Computed values

r²SCAN predicts that the (112) face of MnCuAs [Pnma] has a γ_surf of 0.81 J m-2.
r²SCAN+U gives the (11-23) face of FeCrO3 [R3c] (remark: may be polar) a γ_surf of 1.85 J m-2.
r²SCAN+rVV10 predicts that the (001) surface of LiSrAgSiS4 [I-4] has a γ_surf of 0.67 J m-2.
r²SCAN gives the (31-1) surface of Zr6Ti2Re [C2/m] a γ_surf of 1.87 J m-2.
GGA-PBEsol gives the (101) face of TaSi2 [I4/mmm] a γ_surf of 2.37 J m-2.
r²SCAN predicts that the (100) surface of InAlO3 [Pnma] has a γ_surf of 0.67 J m-2.
r²SCAN gives the (131) face of PrFeN2 [Cmcm] a γ_surf of 1.47 J m-2.
r²SCAN+U predicts that the (11-21) face of Ni4SiO7 [P63] (remark: may be polar) has a γ_surf of 1.37 J m-2.